Computed values

1. CoCu3Al8 (space group C2): PBEsol ρ 4.547 g/cm3, mean distance to the closest neighbouring atom 2.446 angstrom, lattice parameter a 7.586 angstrom, b-axis lattice constant 5.947 angstrom, c 7.744 angstrom, β angle of the conventional unit cell 103.3 degrees
2. vacancy-ordered double perovskite K2TiCl6 (space group Fm-3m): HSE06 theoretical lowest direct bandgap 3.494 eV